Calculated properties

Sb6 cluster on Ru(0001), no reaction with the surface by RPBE (remark: the same calculation in r2SCAN+rVV10 missed its lab check; a larger cell may hold a lower, longer shape) → energy of the heaped or upright form less the flat-lying form 2.74 eV
β-Si3N4, substitutional Pt impurity at the Si site, charge +1, spin 1/2, about Cs symmetry, nucleus: Si with 4 N at 1.72 to 1.75 Å, 2.98 Å from the atom with the most spin, mean of 2 alike by r2SCAN on HSE06 geometries → spin density integrated over the atom's Voronoi cell 0.003 electrons
regular C-C bond near the SiO2/4H-SiC interface (polar faces, model 4), 1.1 Å into the 4H-SiC from interface 1, the Si face, (0001), of 4H-SiC against SiO2, at a site bonded to 1 C + 3 Si by DFT-HSE06 (remark: one site in one model; shallow levels aren't counted; the defect moves or rebonds away from this site) → lowest-formation-energy charge state with the Fermi level at the valence band edge of 4H-SiC 2 e, stable defect charge in the n-type limit (EF = E_CBM) of 4H-SiC 0.00 e
4H-SiC [P63mc], B on Si's site next to interstitial H, in its lowest form at each charge by DFT-HSE06 (remark: not checked against measurements) → ΔEf (q = 0) at a hydrostatic volume change ΔV/V0 = -1.5% -31 meV, ΔEf (q = 0) at a hydrostatic volume change ΔV/V0 = +1.5% 28 meV, formation enthalpy change of the defect in charge state 0 with -2% equibiaxial strain in the (001) plane -378 meV, formation enthalpy change of the defect in charge state 0 with +2% equibiaxial strain in the (001) plane 352 meV, ΔEf (q = 0) at -1% strain under uniaxial stress along [100] -74 meV, ΔEf (q = 0) at +1% strain under uniaxial stress along [100] 71 meV